| formula | case | theory | carbon-hydrogen distance in the activated complex (bond being broken) [angstrom] | d$_{TS}$(H-O), forming bond [angstrom] | magnitude of the imaginary vibrational wavenumber at the saddle point, slab kept rigid [1/cm] | q$_{Bader}$(ads) at the TS [e] | ZPE correction to the forward barrier [eV] |
|---|---|---|---|---|---|---|---|
| reaction Ru(PhEt)(chd)* + O* → Ru(cyclo[C(CHCH3)CHCHCHCHCH])(chd)* + OH* on Ru(0001) | PhEt: ethylbenzene, chd: 1,3-cyclohexadiene | rev-vdW-DF2 | 1.44 | 1.35 | 1486 | -0.84 | -0.16 |